| Crystal | Symmetry | Method | Result | measured |
|---|---|---|---|---|
| Dy-Zn-Ga compound DyZnGa | P63/mmc | DFT (r2SCAN) | ρ 8.30 g/cm³; formation energy ΔEcp relative to the most competing phases 42 meV atom⁻¹; total DOS at the Fermi energy 0.60 per eV per atom | - |
| hollandite titanium dioxide | - | DFT (r2SCAN) | ρ 3.45 g/cm³; formation energy ΔEcp relative to the most competing phases 65 meV atom⁻¹; cohesive energy per atom 6.72 eV/atom | density = 3.46 g/cm³ (hollandite TiO2(H)); TiO2 (phase not stated): cohesive energy = 1913 kJ/mol, or 6.609 eV per atom (atomisation enthalpy at 298 K) |
| potassium gold bismuth bromide KAuBiBr | C2/m | optB86b-vdW | ρ 6.78 g/cm³; total DOS at the Fermi energy 0.164 per eV per atom | - |
| zinc platinum telluride ZnPt2Te2 | R-3m | r2SCAN+D4 | ρ 11.21 g/cm³; total DOS at the Fermi energy 0.564 per eV per atom | - |